DFT results

compound  space group  case  functional  remark  μ_Ag in the PAW sphere at defect charge state q = +4 [μB]  μ_Ag in the PAW sphere at defect charge state q = +2 [μB]  μ_Ag in the PAW sphere at defect charge state q = 0 [μB]
Al7BN8  #8  interstitial silver, an ordered alloy  DFT-r2SCAN  the spin is unsure; a lower state may be missing; this charge state isn't settled  0.03  0.22  0.03